trigonal RbSrSbCl6 in P312
functional: PET-OMAD-S+D3(BJ) (machine-learned potential)
remark: doubtful: it relaxed to a cell whose proportions differ from the given one's by over 8%; without LO-TO splitting
highest optical phonon frequency at Γ: 242 cm^-1